When ZnCu2GeTe4 [No. 5] is calculated with PBEsol, the calculated electronic band gap is 0.0 eV.
We ran PBEsol on the (101) surface of LaCoAs2 [P4/nmm] (10.9 Å film) and found that its work function φ is 4.0 eV.
When Gd substituting for La in LaY2Ni4Zn2 [C2/m] (1 in 4) is calculated with PBEsol, the electronic density of states near the Fermi level (within about 0.4 eV) is 0.698 states/eV per atom, the spin polarization around the Fermi energy is -0.84 %, the net magnetic moment of the simulation cell (spin only) is 7.166 μB and the maximum atom-resolved spin moment is 6.912 μB.
We ran PET-OMat-S (machine-learned potential) on PdLaSiGe [No. 38] and found that its arithmetic mean of the Voigt and Reuss shear moduli is 42.66 GPa, its VRH-averaged elastic modulus E is 111.0 GPa, its highest phonon frequency at q = 0 for the cell used in the calculation is 324.1 cm⁻¹, its mixing energy relative to LaPdGe2 and LaPdSi2 in the Cmcm structure is 8.904 meV/atom, its Poisson's ratio (Voigt–Reuss–Hill average) is 0.301 and its polycrystalline longitudinal sound velocity is 4.636 km s⁻¹.